Calculated properties

CdPb7Te8 (space group R3m); DFT (PBEsol); formation energy per atom: -0.16 eV atom⁻¹
Nb2WReTe8 (space group Pmm2); DFT (r2SCAN) (remark: doubtful: it includes the strain energy of another functional's geometry); formation energy per atom: -0.25 eV atom⁻¹
Hg3SnZnTe5 (space group R3m); MS0 (remark: doubtful: it includes the strain energy of another functional's geometry); formation energy per atom: -0.15 eV atom⁻¹
BeMgGe2As4 (space group I-42m); optPBE-vdW; formation energy per atom: -0.20 eV atom⁻¹
Hf2SnV2Te10 (space group P-3m1); r²SCAN+rVV10; formation energy per atom: -0.57 eV atom⁻¹
CdSn2Se3 (space group I4/mmm); hybrid DFT (HSE06) (remark: doubtful: it includes the strain energy of another functional's geometry); formation energy per atom: -0.45 eV atom⁻¹
Cu3GeTe4 (space group I-42m); DFT (r2SCAN); formation energy per atom: -0.14 eV atom⁻¹
Tl2Se5 (space group C2/m); DFT (PBEsol); formation energy per atom: -0.15 eV atom⁻¹
Ni5Cu3 (space group Cmmm); MS-B86bl (remark: doubtful: it includes the strain energy of another functional's geometry); formation energy per atom: 0.06 eV atom⁻¹
ScTaMoIr (space group F-43m); PET-OMat-S (machine-learned potential); formation energy per atom: -0.45 eV atom⁻¹
WC (space group P4/nmm); rVV10; formation energy per atom: 0.29 eV atom⁻¹ [expt.: WC (simple hexagonal metal sublattice, P-6m2): formation enthalpy = -41 kJ/mol (298 K)]
Ca5In4Sn (space group P4/mmm); r²SCAN-L (remark: doubtful: it includes the strain energy of another functional's geometry); formation energy per atom: -0.53 eV atom⁻¹